## Hf₂Rh₆C(111) (Fm3̄m), film 4.6 angstroms in thickness
DFT (r2SCAN) results
work function: 4.89 eV

## V₅Mo₄(110) (I4/mmm), film 12.9 angstroms in thickness
DFT (PBEsol) results
work function: 4.76 eV

## FeBi2 (I4/mcm), (101) surface, 10.9 Å film
DFT (r2SCAN) results
work function: 4.01 eV

## ScCoC₂, (100)-oriented film, thickness ≈ 12 Å
DFT (r2SCAN) results
work function: 3.92 eV

## Mn₂Co₄Ga₂C(101) (I4/mmm), film 4.2 angstroms in thickness
DFT (r2SCAN) results
remark: doubtful
work function: 4.33 eV

## ThIrSi3 (I4mm), (100) surface, 8.5 Å film
r2SCAN+D3(BJ)-ATM+SOC results
work function: 4.07 eV

## molybdenum diarsenide (MoAs₂) (Cmc2₁), (100) surface, film 9.7 angstroms in thickness
optB88-vdW results
work function: 4.12 eV

## CeRu₄Sn₆(001) (I4̄2m), film 9.7 angstroms in thickness
N12 results
work function: 4.29 eV

## Ni₂AgIn₂, (0001)-oriented film, slab thickness of about 10 Å, indexed in the ordered cell, In atoms nearest the surface replaced with Pd
DFT (PBEsol) results
work function: 4.26 eV

## Sc₂Cr₂CSi₂(100) (C2/m), film 4.2 angstroms in thickness
vdW-DF-cx results
work function: 3.46 eV

## Ti3In3Al2 (P-62m), (10-10) surface, 19.2 Å film
r2SCAN+rVV10 results
work function: 3.98 eV

## Ca₂Pt₂Pd₂P₃(100) (I4̄m2), film 4.1 angstroms in thickness
hybrid DFT (HSE06) results
remark: doubtful
work function: 4.17 eV

## Sr2Pd2Ag (P4/mbm), (100) surface, 7.4 Å film
DFT (PBEsol) results
work function: 2.58 eV

## NbIrCuAl (F-43m), (110) surface, 4.3 Å film
HLE17 results
work function: 4.69 eV

## MgScGa(101̄0) (P6̄2m), film 12.0 angstroms in thickness
hybrid DFT (HSE06) results
work function: 3.53 eV

## SrLaTeSe (R3m), (11-20) surface, 4.4 Å film
r2SCAN+rVV10 results
work function: 2.39 eV

## YSc₄Ir₅(101) (P4/mmm), film 9.5 angstroms in thickness
hybrid DFT (HSE06) results
work function: 3.35 eV

## SrNbO₃(100) (Pnma), film 8.5 angstroms in thickness
DFT (PBEsol) results
work function: 2.91 eV

## FeCoPt₄Ni₄(110) (P4mm), film 3.8 angstroms in thickness
DFT (PBEsol) results
work function: 5.31 eV

## Zr₂TiRuN₄(100) (P2₁/m), film 10.2 angstroms in thickness
DFT (PBEsol) results
work function: 4.11 eV

## HfCu₂Al(101̄0) (P6₃/mmc), film 3.6 angstroms in thickness
rev-vdW-DF2 results
work function: 3.97 eV

## Mo₂PtC(101̄0) (P3̄m1), film 10.0 angstroms in thickness
DFT (r2SCAN) results
work function: 4.17 eV

## HfNb₂Si₂, (100)-oriented film, slab thickness of about 10 Å, indexed in the ordered cell, Nb atoms nearest the surface replaced with Ti
vdW-DF-cx results
work function: 3.72 eV

## Au3Al2 (R-3m), (10-11) surface, 10.5 Å film
HISS results
work function: 4.57 eV

## PdNiSb (F-43m), (110) surface, 8.3 Å film
WC results
work function: 4.70 eV

## Sc₄CS₃(100) (I4/mmm), film 5.0 angstroms in thickness
r2SCAN+D3(BJ) results
work function: 2.93 eV

## Mg₃Y₂Sc(110) (P4/mmm), film 5.2 angstroms in thickness
mTASK results
work function: 3.17 eV

## SrMg₄Ga₂(100) (Cmmm), film 4.5 angstroms in thickness
DFT (PBEsol) results
work function: 3.20 eV

## TiNi₂Al₅(100) (I4/mmm), film 7.8 angstroms in thickness
hybrid DFT (HSE06) results
work function: 4.54 eV

## Ta₃W₄Cr(110) (P4/mmm), film 11.1 angstroms in thickness
DFT (r2SCAN) results
work function: 4.79 eV

## Au₄Cu₂Zn₃(001) (C2/m), film 5.9 angstroms in thickness
DFT (r2SCAN) results
work function: 4.66 eV

## Ca₆Pt₅Au(001) (Immm), film 22.0 angstroms in thickness
optPBE-vdW results
work function: 3.16 eV